A neutral B interstitial in Ag7Cu2 (space group C2/m) (36-atom cell, Cu-rich) was studied in vdW-DF2 (remark: doubtful: it includes the strain energy of another functional's geometry), where its formation energy E_f equals 2.71 eV.
The (10-11) surface plane of scandium hafnium nitride (Sc4HfN4) (space group R-3m, rhombohedral) (8.2 Å thin film) was studied in HSE06, where its density of states N(E) averaged over approximately EF ± 0.2 eV equals 0.231 states/eV per atom.
A vanadium atom occupying a niobium lattice site in Nb-Ni compound Nb2Ni7 (space group C2/m, monoclinic) (dopant: V, 25%) was studied in PBEsol, where its density of states N(E) averaged over approximately EF ± 0.4 eV equals 0.964 states/eV per atom.
Within r²SCAN+rVV10, Ta4WCrZr2C8 (space group P-1, triclinic) is found to have a magnetic moment per atom of 0.14 μ_B/atom.
A neutral Se-on-Sn antisite (site 3 of 3) in HfSn3S3Se5 (space group P3m1) (36-atom cell, from the pure elements) was studied in rVV10, where its formation energy E_f equals 1.63 eV.
Within r²SCAN+SOC, the (100) surface plane of Ag-Al compound Ag4Al5 (space group P-1, triclinic) (16.1 Å thin film) is found to have a density of states N(E) averaged over approximately EF ± 0.2 eV of 0.284 states/eV per atom.
Within PBEsol, barium lutetium tungsten oxide (Ba2LuWO6) (space group Fm-3m, cubic) is found to have a formation enthalpy of -2.97 eV per atom.
The (11-20) surface of HfTi3C2N2 (space group R3m) (6.1 Å film) was studied in r2SCAN, where its electron work function equals 3.38 eV.
Within PBEsol+SOC, the (111) surface plane of thallium rhenium chloride (Tl2ReCl6) (space group Fm-3m, cubic) (5.6 Å thin film) (remark: not the ground state) is found to have an IP of 5.54 eV.
A carbon atom occupying a phosphorus lattice site (C_{P}) (next to 4 Nb, 4 P and 1 Ta) in NbTaSi2P2 (space group P4mm, tetragonal) (substitution level 1/16) was studied in r²SCAN+SOC, where its substitutional energy equals 3.19 eV.
The (010) surface of Ta2NbW3 (space group Cmmm) (20.4 Å film) was studied in HSE06, where its calculated Eg equals 0.00 eV.
titanium tantalum molybdenum sulfide (Ti2TaMoS8) (space group Imm2, orthorhombic) was studied in rVV10, where its density of states N(E) averaged over approximately EF ± 0.4 eV equals 0.443 states/eV per atom.